Relaxed structures from a DFT study of interstitial H near the interface of HfO2 on GaN(0001)

They can include metastable forms and reference structures, such as a clean host or a free molecule. Learned potentials proposed many of the starting structures, and made any amorphous part.

A periodic cell (Ga75H5Hf36N75O73, net moment 1 μB), relaxed in r2SCAN:
264
Lattice="11.4785 0 0 -0.4415 11.47 0 0.3635 -0.1144 23.3649" pbc="T T T"
N 6.743 0.451 0.047
N 8.956 2.604 0.051
N 5.783 3.349 0.051
N 2.56 3.951 0.089
N 10.964 4.71 0.12
N 4.899 6.338 0.069
N 1.779 6.982 0.055
N 10.245 7.859 0.081
N 0.983 10.24 0.094
N 0.559 1.559 0.166
N 6.994 8.619 0.161
N 8.001 5.63 0.253
N 9.314 10.911 0.308
N 3.668 0.96 0.361
N 4.14 9.314 0.354
Ga 4.371 4.52 0.702
Ga 0.546 8.412 0.69
Ga 8.828 9.057 0.715
Ga 8.509 0.866 0.772
Ga 10.734 2.9 0.808
Ga 7.546 3.778 0.769
Ga 1.24 5.23 0.767
Ga 9.829 6.094 0.816
Ga 3.47 7.413 0.83
Ga 6.006 10.154 0.763
Ga 2.72 10.63 0.815
Ga 5.39 1.617 0.865
Ga 2.233 2.189 0.882
Ga 6.622 6.84 0.94
Ga -0.357 11.367 0.982
H 4.402 9.168 1.332
N 8.462 0.756 2.734
N 7.57 3.807 2.737
N 4.438 4.561 2.697
N 1.351 5.309 2.732
N 0.507 8.382 2.688
N 8.87 9.125 2.706
N 5.813 9.97 2.734
N 5.373 1.532 2.792
N 2.259 2.246 2.816
N 10.673 2.993 2.773
N 9.771 6.091 2.764
N 6.654 6.849 2.835
N 3.566 7.606 2.765
N 2.716 10.659 2.777
N -0.385 11.402 2.875
Ga 6.704 0.264 3.419
Ga 3.603 0.981 3.415
Ga 8.897 2.529 3.407
Ga 5.794 3.328 3.391
Ga 2.688 4.05 3.392
Ga 11.08 4.793 3.405
Ga 8.015 5.579 3.424
Ga 4.877 6.321 3.419
Ga 1.784 7.092 3.394
Ga 10.216 7.883 3.377
Ga 7.119 8.66 3.403
Ga 4.04 9.408 3.443
Ga 0.961 10.124 3.437
Ga 9.298 10.903 3.41
Ga 0.497 1.738 3.461
N 5.801 3.303 5.343
N 10.211 7.879 5.346
N 6.697 0.228 5.359
N 3.598 0.984 5.36
N 0.493 1.753 5.398
N 8.895 2.52 5.367
N 2.7 4.058 5.351
N 11.087 4.811 5.367
N 8.007 5.588 5.372
N 4.903 6.347 5.364
N 1.808 7.105 5.354
N 7.123 8.644 5.356
N 4.043 9.395 5.37
N 0.946 10.149 5.384
N 9.318 10.919 5.361
Ga 8.458 0.732 6.013
Ga 5.37 1.506 5.97
Ga 2.27 2.265 5.986
Ga 10.655 3.036 6.033
Ga 7.571 3.8 5.995
Ga 4.469 4.564 5.989
Ga 1.371 5.324 6.008
Ga 9.776 6.099 6.01
Ga 6.673 6.864 6.004
Ga 3.573 7.612 6.008
Ga 0.486 8.371 6.023
Ga 8.886 9.142 6.021
Ga 5.81 9.915 6.009
Ga 2.712 10.672 6.005
Ga 11.086 11.431 6.003
N 5.381 1.491 7.91
N 2.275 2.268 7.931
N 7.581 3.797 7.948
N 4.483 4.569 7.933
N 2.711 10.674 7.95
N 11.531 -0.019 7.956
N 8.462 0.721 7.968
N 10.667 3.044 8.007
N 1.375 5.33 7.977
N 9.772 6.1 7.976
N 6.67 6.873 7.967
N 3.572 7.622 7.966
N 0.48 8.378 7.982
N 8.887 9.153 7.981
N 5.798 9.909 7.954
Ga 3.616 1 8.54
Ga 5.802 3.272 8.534
Ga 6.687 0.215 8.588
Ga 0.528 1.748 8.601
Ga 8.889 2.503 8.585
Ga 2.723 4.048 8.552
Ga 11.09 4.844 8.643
Ga 7.998 5.593 8.585
Ga 4.901 6.351 8.598
Ga 1.812 7.116 8.616
Ga 7.122 8.659 8.638
Ga 4.039 9.406 8.598
Ga 0.933 10.178 8.572
Ga 9.348 10.924 8.644
Ga 10.188 7.878 8.653
N 6.697 0.202 10.535
N 3.643 1.009 10.467
N 5.811 3.255 10.462
N 2.761 4.039 10.493
N 7.975 5.588 10.538
N 0.93 10.196 10.51
N 0.564 1.762 10.581
N 8.891 2.482 10.561
N 4.876 6.356 10.568
N 1.793 7.117 10.606
N 10.178 7.881 10.618
N 7.112 8.68 10.595
N 4.026 9.416 10.556
N 9.375 10.932 10.612
N 11.101 4.858 10.661
Ga 2.369 2.268 11.131
Ga 10.671 3.03 11.078
Ga 7.546 3.784 11.05
Ga 4.526 4.529 11.125
Ga 6.665 6.895 11.143
Ga 0.46 8.447 11.132
Ga 2.703 10.719 11.082
Ga 8.44 0.67 11.167
Ga 5.396 1.493 11.163
Ga 1.463 5.279 11.15
Ga 3.563 7.657 11.193
Ga 11.574 -0.021 11.263
Ga 9.697 6.118 11.306
Ga 5.766 9.942 11.269
Ga 8.872 9.16 11.357
O 10.599 2.811 12.937
O 7.512 3.677 12.923
H 8.842 9.254 12.909
O 2.5 11.039 12.867
O 5.38 1.286 12.971
O 2.514 2.395 13.031
O 4.819 4.231 12.954
O 2.078 5.271 12.965
O 6.408 6.908 12.991
O 0.625 8.64 13.011
O 0.331 0.092 13.141
O 8.311 0.614 13.095
O 9.231 6.231 13.083
O 3.386 7.879 13.086
O 5.63 9.939 13.132
Hf 8.814 2.476 13.9
Hf 1.543 7.057 13.893
Hf 0.704 1.946 13.985
Hf 6.461 5.113 14.084
Hf 3.922 0.838 14.161
Hf 5.138 8.045 14.18
Hf 3.367 4.361 14.347
Hf 1.23 10.211 14.336
O 4.713 6.042 14.622
Hf 6.875 11.095 14.61
O 11.446 5.992 14.686
Hf 9.437 6.19 15.014
O 6.814 9.015 14.968
O 8.952 4.11 15.061
O 1.883 0.823 15.163
O 1.493 3.422 15.216
O 3.087 10.455 15.165
O 10.463 1.854 15.374
O 2.426 5.934 15.444
O 5.568 0.396 15.545
O 7.747 1.71 15.509
O 3.991 2.546 15.455
O 1.453 8.286 15.493
O 7.442 6.334 15.576
O 6.043 4.109 15.781
O -0.15 10.173 15.8
O 8.547 10.736 15.86
O 4.297 8.388 16.12
O 9.703 7.953 16.223
Hf 0.707 4.968 16.333
Hf 7.842 8.858 16.635
Hf 10.709 0.19 16.666
Hf 6.017 2.231 16.689
Hf 4.199 10.404 16.847
Hf 9.379 3.15 16.906
O 9.998 5.265 16.86
Hf 2.521 2.221 17.029
Hf 2.994 7.151 17.015
O 6.242 10.172 17.133
Hf 0.001 8.604 17.172
O 4.663 5.878 17.314
O 2.431 4.366 17.382
Hf 6.699 5.464 17.415
O 0.845 1.207 17.544
O 0.72 6.606 17.549
O 7.548 3.448 17.586
O 11.403 3.617 17.62
O 3.551 0.523 17.691
O 6.922 7.51 17.893
O 2.066 8.919 17.871
O 9.808 1.44 18.044
O 4.439 2.842 18.088
O 10.656 10.213 18.198
O 6.112 0.927 18.346
O 8.215 9.591 18.651
Hf 3.852 4.729 18.783
O 8.433 5.785 18.808
O 4.429 9.862 18.848
Hf 10.42 5.616 18.865
O 3.125 6.765 19.109
O 10.348 7.656 19.12
Hf 11.54 2.263 19.184
O 5.883 4.858 19.246
Hf 6.388 10.58 19.152
O 2.175 2.662 19.308
Hf 4.304 1.155 19.605
O 10.072 3.713 19.632
Hf 7.976 7.601 19.661
Hf 2.856 8.99 19.724
Hf 9.648 10.495 19.944
O 11.382 0.589 20.328
O 2.332 10.782 20.332
O 8.356 0.181 20.412
O 6.45 8.906 20.405
O 1.36 5.112 20.617
O 5.704 0.069 20.74
O 5.53 2.523 20.673
O 1.317 7.912 20.773
O 3.896 4.718 20.94
O 9.033 8.777 21.012
O 10.08 5.899 21.068
O 6.923 6.461 21.149
O 7.929 3.423 21.248
Hf 6.157 4.407 21.155
O 3.97 8.033 21.221
O 11.174 9.883 21.236
O 0.225 2.871 21.281
Hf 2.613 6.455 21.307
Hf 10.826 7.851 21.294
O 2.962 1.501 21.362
Hf 2.168 3.357 21.405
Hf 7.088 1.363 21.463
Hf 1.42 -0.015 21.622
Hf 10.001 3.921 21.664
Hf 5.833 7.958 22.001
H 8.274 5.751 22.625
H 3.977 0.944 22.707
H 9.784 10.797 22.662

A periodic cell (Ga75H5Hf36N75O73, net moment 1 μB), relaxed in HSE06:
264
Lattice="11.4785 0 0 -0.4415 11.47 0 0.3635 -0.1144 23.3649" pbc="T T T"
N 6.724 0.431 0.083
N 8.955 2.608 0.089
N 5.778 3.386 0.082
N 2.572 3.973 0.113
N 4.89 6.396 0.127
N 1.829 7 0.111
N 10.255 7.877 0.096
N 0.979 10.277 0.081
N 0.57 1.601 0.195
N 10.977 4.724 0.15
N 7.006 8.637 0.207
N 4.191 9.363 0.184
N 8.01 5.642 0.274
N 9.329 10.931 0.33
N 3.67 0.981 0.371
Ga 4.373 4.578 0.719
Ga 0.566 8.432 0.683
Ga 8.823 9.08 0.724
Ga 2.798 10.595 0.749
Ga 8.487 0.853 0.786
Ga 10.735 2.917 0.827
Ga 7.548 3.793 0.779
Ga 1.263 5.256 0.793
Ga 9.837 6.112 0.823
Ga 5.853 10.085 0.837
Ga 5.394 1.633 0.87
Ga 2.248 2.202 0.902
Ga 6.632 6.866 0.946
Ga 3.544 7.622 0.883
Ga -0.339 11.397 0.984
H 2.236 8.906 1.644
N 4.447 4.576 2.721
N 0.501 8.393 2.725
N 8.881 9.14 2.726
N 8.471 0.766 2.753
N 5.385 1.546 2.803
N 2.271 2.265 2.837
N 10.68 3.008 2.795
N 7.578 3.818 2.754
N 1.359 5.321 2.76
N 9.779 6.103 2.779
N 3.591 7.614 2.832
N 5.827 9.98 2.794
N 2.734 10.683 2.774
N 6.671 6.858 2.85
N -0.373 11.419 2.883
Ga 6.715 0.277 3.426
Ga 3.616 0.996 3.412
Ga 8.904 2.539 3.41
Ga 5.801 3.339 3.393
Ga 2.699 4.066 3.403
Ga 11.087 4.806 3.412
Ga 8.023 5.589 3.428
Ga 4.9 6.329 3.432
Ga 1.799 7.103 3.406
Ga 10.211 7.893 3.389
Ga 7.13 8.669 3.41
Ga 4.063 9.423 3.409
Ga 0.978 10.149 3.435
Ga 9.31 10.916 3.41
Ga 0.507 1.752 3.463
N 5.808 3.313 5.349
N 6.705 0.242 5.37
N 3.606 0.995 5.363
N 0.5 1.764 5.404
N 8.901 2.53 5.374
N 2.708 4.069 5.364
N 11.094 4.821 5.376
N 8.015 5.595 5.38
N 4.915 6.355 5.379
N 1.815 7.114 5.367
N 10.215 7.888 5.359
N 7.133 8.652 5.368
N 4.05 9.408 5.365
N 0.955 10.162 5.385
N 9.327 10.929 5.366
Ga 11.536 -0.03 5.997
Ga 8.465 0.741 6.012
Ga 5.377 1.516 5.969
Ga 2.278 2.273 5.981
Ga 10.661 3.045 6.03
Ga 7.577 3.808 5.995
Ga 4.478 4.574 5.991
Ga 1.378 5.334 6.009
Ga 9.781 6.107 6.011
Ga 6.683 6.874 6.006
Ga 3.585 7.63 5.997
Ga 0.495 8.383 6.016
Ga 8.892 9.154 6.022
Ga 5.812 9.924 6
Ga 2.726 10.679 5.996
N 11.537 -0.014 7.949
N 5.386 1.498 7.909
N 2.28 2.272 7.926
N 7.586 3.802 7.947
N 4.489 4.574 7.934
N 5.804 9.914 7.949
N 2.718 10.68 7.943
N 8.468 0.727 7.965
N 10.671 3.05 8.004
N 1.381 5.335 7.976
N 9.777 6.105 7.974
N 6.678 6.877 7.968
N 3.58 7.629 7.96
N 0.487 8.385 7.975
N 8.893 9.159 7.979
Ga 3.62 1.004 8.534
Ga 5.808 3.277 8.532
Ga 2.728 4.051 8.543
Ga 6.691 0.219 8.582
Ga 0.533 1.753 8.59
Ga 8.892 2.507 8.579
Ga 11.094 4.849 8.636
Ga 8.003 5.598 8.582
Ga 4.907 6.358 8.591
Ga 1.82 7.124 8.603
Ga 10.196 7.885 8.641
Ga 7.126 8.664 8.632
Ga 4.045 9.412 8.591
Ga 0.942 10.185 8.56
Ga 9.354 10.931 8.635
N 6.698 0.203 10.527
N 3.642 1.012 10.457
N 5.814 3.257 10.458
N 2.762 4.04 10.479
N 7.978 5.59 10.532
N 4.029 9.419 10.547
N 0.935 10.2 10.495
N 0.565 1.767 10.564
N 8.891 2.485 10.551
N 11.103 4.858 10.646
N 4.878 6.357 10.557
N 1.797 7.12 10.586
N 10.188 7.883 10.599
N 7.114 8.678 10.584
N 9.378 10.938 10.598
Ga 7.548 3.787 11.049
Ga 2.368 2.27 11.121
Ga 10.672 3.029 11.066
Ga 4.524 4.53 11.113
Ga 1.466 5.282 11.129
Ga 6.666 6.895 11.141
Ga 0.468 8.452 11.116
Ga 2.706 10.721 11.078
Ga 11.579 -0.018 11.247
Ga 8.441 0.67 11.16
Ga 5.394 1.493 11.156
Ga 3.564 7.658 11.186
Ga 9.702 6.124 11.292
Ga 8.878 9.162 11.334
Ga 5.771 9.941 11.262
O 10.594 2.789 12.915
O 7.512 3.681 12.918
O 4.793 4.224 12.939
O 2.053 5.272 12.942
H 8.855 9.252 12.889
O 2.5 11.032 12.86
O 5.362 1.274 12.957
O 2.496 2.397 13.016
O 6.405 6.891 12.983
O 0.635 8.629 12.988
O 0.332 0.086 13.118
O 8.305 0.61 13.082
O 9.268 6.244 13.066
O 3.392 7.865 13.071
O 5.644 9.921 13.123
Hf 8.812 2.468 13.893
Hf 1.536 7.05 13.89
Hf 0.693 1.934 13.979
Hf 6.428 5.096 14.082
Hf 3.916 0.828 14.163
Hf 5.14 8.037 14.177
Hf 3.335 4.343 14.329
Hf 1.227 10.206 14.329
O 4.699 6.033 14.607
Hf 6.877 11.086 14.61
O 11.443 5.993 14.688
O 8.99 4.095 15.044
Hf 9.432 6.188 15.003
O 6.811 9.01 14.979
O 1.875 0.81 15.143
O 1.478 3.417 15.195
O 3.08 10.46 15.162
O 10.459 1.836 15.355
O 3.971 2.533 15.446
O 2.416 5.914 15.422
O 5.567 0.386 15.54
O 7.74 1.706 15.492
O 1.449 8.288 15.471
O 7.434 6.288 15.552
O 6.023 4.088 15.772
O 11.325 10.167 15.792
O 8.537 10.738 15.863
O 4.286 8.382 16.102
O 9.687 7.946 16.218
Hf 0.698 4.956 16.328
Hf 10.716 0.183 16.67
Hf 6.017 2.222 16.692
Hf 7.838 8.871 16.657
Hf 9.378 3.144 16.891
O 9.98 5.27 16.854
Hf 4.191 10.389 16.851
Hf 2.528 2.215 17.038
Hf 2.984 7.128 17
O 6.229 10.163 17.14
Hf -0.003 8.588 17.163
O 4.656 5.862 17.31
O 2.429 4.345 17.362
Hf 6.683 5.457 17.408
O 0.842 1.216 17.54
O 0.735 6.603 17.499
O 7.546 3.447 17.566
O 11.375 3.62 17.62
O 3.55 0.519 17.7
O 6.922 7.496 17.883
O 2.061 8.898 17.858
O 9.807 1.446 18.026
O 4.429 2.828 18.093
O 10.627 10.2 18.179
O 6.111 0.918 18.343
O 8.194 9.575 18.666
Hf 3.833 4.731 18.794
O 8.411 5.789 18.826
O 4.416 9.845 18.845
Hf 10.378 5.616 18.862
O 3.075 6.719 19.067
O 10.433 7.643 19.114
Hf 11.532 2.263 19.191
O 5.871 4.841 19.237
Hf 6.373 10.565 19.165
O 2.145 2.707 19.323
Hf 4.331 1.154 19.608
O 10.076 3.717 19.649
Hf 7.904 7.586 19.707
Hf 2.85 8.926 19.714
Hf 9.642 10.475 19.942
O 11.389 0.566 20.303
O 8.356 0.162 20.425
O 6.433 8.907 20.427
O 2.328 10.71 20.35
O 5.713 0.062 20.733
O 5.551 2.503 20.689
O 1.376 5.099 20.733
O 1.348 7.887 20.836
O 3.914 4.7 20.95
O 9.036 8.736 20.987
Hf 6.166 4.405 21.145
O 10.077 5.894 21.071
O 3.997 7.925 21.128
O 6.888 6.455 21.178
O 11.155 9.866 21.233
O 2.96 1.474 21.335
O 11.684 2.844 21.291
O 7.936 3.404 21.277
Hf 10.838 7.832 21.29
Hf 2.15 3.336 21.435
Hf 2.638 6.432 21.41
Hf 7.094 1.335 21.49
Hf 1.435 -0.05 21.603
Hf 10.003 3.919 21.678
Hf 5.778 8.026 22.064
H 8.269 5.763 22.649
H 3.974 0.974 22.72
H 9.799 10.813 22.686

A periodic cell (Ga75H5Hf36N75O73, charge -1), relaxed in HSE06:
264
Lattice="11.4785 0 0 -0.4415 11.47 0 0.3635 -0.1144 23.3649" pbc="T T T"
N 0.939 10.336 0.025
N 6.729 0.46 0.08
N 8.954 2.626 0.094
N 5.77 3.408 0.083
N 2.575 3.961 0.12
N 10.963 4.73 0.141
N 4.868 6.432 0.149
N 1.801 6.933 0.058
N 10.285 7.899 0.113
N 4.247 9.412 0.119
N 0.564 1.643 0.203
N 7.032 8.645 0.218
N 8.01 5.658 0.281
N 9.318 10.947 0.331
N 3.666 0.96 0.4
Ga 4.365 4.612 0.723
Ga 0.653 8.462 0.727
Ga 8.842 9.085 0.736
Ga 8.486 0.873 0.787
Ga 10.729 2.938 0.837
Ga 7.544 3.81 0.778
Ga 1.256 5.243 0.785
Ga 9.844 6.135 0.823
Ga 5.876 10.107 0.823
Ga 2.772 10.535 0.776
Ga 5.381 1.644 0.869
Ga 2.257 2.193 0.912
Ga 3.467 7.706 0.899
Ga 6.623 6.882 0.954
Ga -0.347 11.426 0.966
H 2.26 8.885 1.371
N 4.446 4.583 2.728
N 8.877 9.149 2.739
N 8.47 0.776 2.757
N 5.385 1.559 2.807
N 2.27 2.276 2.85
N 10.676 3.019 2.806
N 7.575 3.826 2.758
N 1.356 5.331 2.759
N 9.774 6.108 2.784
N 0.468 8.392 2.761
N 5.821 9.99 2.789
N 2.732 10.709 2.798
N 6.672 6.865 2.86
N 3.603 7.612 2.853
N -0.373 11.428 2.874
Ga 6.71 0.283 3.423
Ga 3.615 1.001 3.417
Ga 8.9 2.549 3.412
Ga 5.797 3.348 3.393
Ga 2.695 4.078 3.402
Ga 11.088 4.82 3.414
Ga 8.022 5.598 3.428
Ga 4.897 6.339 3.435
Ga 1.799 7.127 3.396
Ga 10.206 7.9 3.402
Ga 7.123 8.681 3.407
Ga 4.048 9.428 3.401
Ga 0.982 10.145 3.422
Ga 9.314 10.924 3.407
Ga 0.506 1.757 3.461
N 6.703 0.248 5.372
N 3.606 1.006 5.375
N 0.497 1.769 5.407
N 8.899 2.536 5.38
N 5.807 3.319 5.355
N 2.706 4.077 5.369
N 11.092 4.828 5.384
N 8.014 5.599 5.386
N 4.917 6.357 5.391
N 1.812 7.119 5.372
N 10.204 7.89 5.378
N 7.128 8.658 5.372
N 4.048 9.415 5.369
N 0.95 10.169 5.388
N 9.325 10.935 5.369
Ga 11.536 -0.026 5.997
Ga 8.463 0.746 6.011
Ga 5.375 1.521 5.971
Ga 2.276 2.28 5.981
Ga 10.66 3.05 6.03
Ga 7.574 3.814 5.997
Ga 4.476 4.579 5.993
Ga 1.377 5.342 6.009
Ga 9.778 6.111 6.018
Ga 6.682 6.879 6.008
Ga 3.584 7.635 5.992
Ga 0.49 8.389 6.012
Ga 8.887 9.16 6.024
Ga 5.806 9.93 5.999
Ga 2.722 10.685 5.99
N 5.385 1.501 7.915
N 2.277 2.276 7.93
N 4.488 4.575 7.939
N 2.715 10.682 7.944
N 11.534 -0.011 7.954
N 8.465 0.73 7.968
N 10.668 3.052 8.009
N 7.585 3.805 7.952
N 1.378 5.338 7.981
N 9.774 6.106 7.984
N 6.678 6.88 7.974
N 3.579 7.632 7.962
N 0.484 8.387 7.978
N 8.889 9.163 7.986
N 5.802 9.918 7.953
Ga 3.617 1.005 8.531
Ga 5.807 3.28 8.535
Ga 2.726 4.053 8.544
Ga 6.69 0.221 8.585
Ga 0.531 1.755 8.592
Ga 8.89 2.51 8.582
Ga 11.093 4.851 8.64
Ga 8.001 5.6 8.588
Ga 4.905 6.361 8.59
Ga 1.818 7.127 8.602
Ga 10.194 7.887 8.644
Ga 7.123 8.668 8.634
Ga 4.042 9.415 8.591
Ga 0.94 10.187 8.56
Ga 9.351 10.935 8.638
N 6.697 0.204 10.532
N 3.638 1.011 10.456
N 5.815 3.258 10.461
N 2.762 4.038 10.481
N 7.978 5.588 10.54
N 4.028 9.419 10.549
N 0.933 10.198 10.497
N 0.563 1.766 10.567
N 8.889 2.484 10.555
N 4.877 6.358 10.559
N 1.796 7.119 10.587
N 10.185 7.882 10.605
N 7.112 8.68 10.588
N 9.375 10.94 10.604
N 11.101 4.857 10.653
Ga 2.366 2.269 11.123
Ga 10.67 3.028 11.072
Ga 7.547 3.785 11.058
Ga 4.523 4.531 11.115
Ga 1.466 5.281 11.13
Ga 6.665 6.896 11.143
Ga 0.468 8.45 11.12
Ga 2.704 10.721 11.079
Ga 8.438 0.671 11.171
Ga 5.39 1.494 11.155
Ga 3.563 7.658 11.187
Ga 11.578 -0.02 11.251
Ga 9.7 6.124 11.303
Ga 8.876 9.162 11.337
Ga 5.768 9.942 11.269
O 10.591 2.78 12.918
O 7.519 3.675 12.928
O 4.798 4.223 12.938
O 2.058 5.264 12.94
H 8.854 9.251 12.892
O 2.499 11.024 12.862
O 5.348 1.28 12.953
O 2.496 2.392 13.016
O 6.411 6.891 12.983
O 0.634 8.617 12.992
O 0.33 0.076 13.119
O 8.3 0.605 13.094
O 9.271 6.236 13.08
O 3.393 7.86 13.07
O 5.644 9.917 13.128
Hf 8.815 2.459 13.911
Hf 1.538 7.037 13.894
Hf 0.691 1.924 13.984
Hf 6.434 5.096 14.086
Hf 3.913 0.824 14.167
Hf 5.141 8.036 14.178
Hf 3.34 4.33 14.331
Hf 1.231 10.192 14.338
O 4.706 6.032 14.606
Hf 6.886 11.073 14.635
O 11.448 5.98 14.691
Hf 9.441 6.175 15.019
O 6.817 8.994 14.98
O 1.873 0.796 15.139
O 8.998 4.086 15.061
O 1.486 3.407 15.19
O 3.086 10.452 15.162
O 10.462 1.822 15.353
O 2.424 5.893 15.421
O 5.569 0.388 15.535
O 7.75 1.694 15.511
O 3.967 2.528 15.452
O 1.47 8.275 15.469
O 7.442 6.281 15.561
O 6.029 4.078 15.765
O -0.147 10.146 15.799
O 8.545 10.716 15.862
O 4.294 8.38 16.098
O 9.687 7.929 16.228
Hf 0.704 4.936 16.335
Hf 10.72 0.167 16.671
Hf 6.01 2.217 16.703
Hf 7.836 8.846 16.667
Hf 9.382 3.134 16.912
O 10.004 5.255 16.872
Hf 4.198 10.39 16.851
Hf 2.985 7.127 16.99
Hf 2.519 2.205 17.057
O 6.238 10.169 17.126
Hf 0.001 8.573 17.193
O 4.653 5.838 17.295
O 2.423 4.332 17.382
Hf 6.674 5.449 17.415
O 0.845 1.174 17.543
O 0.756 6.592 17.486
O 7.542 3.448 17.576
O 11.399 3.562 17.584
O 3.559 0.515 17.692
O 6.895 7.488 17.889
O 2.052 8.896 17.857
O 9.803 1.43 18.025
O 4.436 2.834 18.095
O 10.611 10.195 18.179
O 6.103 0.907 18.337
O 8.178 9.558 18.67
Hf 3.828 4.74 18.806
O 8.425 5.814 18.829
O 4.42 9.816 18.828
Hf 10.39 5.643 18.877
O 3.096 6.73 19.04
O 10.504 7.66 19.097
Hf 11.535 2.246 19.19
O 5.871 4.854 19.244
Hf 6.361 10.555 19.169
O 2.165 2.623 19.309
Hf 4.311 1.166 19.614
O 10.085 3.719 19.625
Hf 7.855 7.581 19.738
Hf 2.849 8.916 19.714
Hf 9.634 10.459 19.94
O 11.348 0.569 20.315
O 2.333 10.715 20.328
O 8.342 0.146 20.422
O 6.413 8.906 20.445
O 1.44 5.054 20.646
O 5.7 0.061 20.724
O 5.553 2.502 20.683
O 1.353 7.866 20.821
O 3.94 4.685 20.966
O 9.041 8.704 20.975
O 10.114 5.891 21.063
O 3.99 7.907 21.119
Hf 6.163 4.409 21.163
O 6.886 6.441 21.196
O 11.158 9.859 21.199
O 11.687 2.852 21.279
O 7.941 3.396 21.272
Hf 10.857 7.838 21.324
O 2.971 1.471 21.353
Hf 2.642 6.417 21.415
Hf 7.086 1.33 21.482
Hf 2.158 3.32 21.462
Hf 1.438 -0.056 21.596
Hf 10.004 3.915 21.672
Hf 5.744 8.045 22.112
H 3.973 0.936 22.749
H 8.26 5.78 22.657
H 9.784 10.826 22.686
